First-principles data

β-uranium sesquinitride, (0001) face, 11.3 Å film
functional: DFT-LDA
net magnetic moment μ: 0.58 μ_B/atom

MnCrIr6 [P-6m2]
functional: SCAN+rVV10
net magnetic moment μ: 0.36 μ_B/atom

MnFe2Ni [P3m1], (11-20) face, 3.7 Å film
functional: r²SCAN
net magnetic moment μ: 2.72 μ_B/atom

Fe3Si4 [C2/m], (001) face, 13.3 Å film
functional: r²SCAN
net magnetic moment μ: 0.68 μ_B/atom

Hf3TaFe4 [P4/mmm], (110) surface, 10.9 Å film
functional: GGA-PBEsol
net magnetic moment μ: 0.02 μ_B/atom

SmRh [Pm-3m]
functional: r²SCAN
net magnetic moment μ: 2.66 μ_B/atom

Mn4GeS8 [F-43m], (001) surface, 4.6 Å film
functional: r²SCAN
net magnetic moment μ: 1.23 μ_B/atom

ZrCrGe [P-62m]
functional: GGA-PBEsol
net magnetic moment μ: 0.54 μ_B/atom